Simulation summary

Task: estimate the DFT-PBEsol result for NbRh2Al (P4/mmm).
Answer: ΘD (elastic) 474.8 K

Q: What does SevenNet-0 (machine-learned potential) give for Ca2ThS4 (Cmmm)?
A: The ΘD (elastic) is 263.2 K.

Task: estimate the DFT-PBEsol result for Rb2CaCdAs2 (P-4m2).
Answer: ΘD (elastic) 197.2 K

Q: What does PBE0 give for KSeO4 (P-1)?
A: The ΘD (elastic) is 225.6 K.